Simulation summary

Formula	Theory	Remark	log10 k<sub>∞</sub> (cm³ molec⁻¹ s⁻¹, doublet PES, T = 100 °C)	log10 k<sub>∞</sub> (cm³ molec⁻¹ s⁻¹, doublet PES, T = 200 °C)	log10 k<sub>∞</sub> (cm³ molec⁻¹ s⁻¹, doublet PES, T = 300 °C)	log10 k<sub>∞</sub> (cm³ molec⁻¹ s⁻¹, doublet PES, T = 400 °C)
vapor-phase conversion of MoOCl<sub>3</sub> and CO to MoCl<sub>3</sub> and CO<sub>2</sub> via oxygen transfer	transition-state theory with Eckart tunneling on CCSD(T)//ωB97X-D3(BJ)	the same calculation in ωB97M-V missed its lab check on rates; needs a change of spin, so may be far slower; its basis overbinds saddles with such heavy atoms, so the barrier is probably too low	-36.1	-31.5	-28.5	-26.3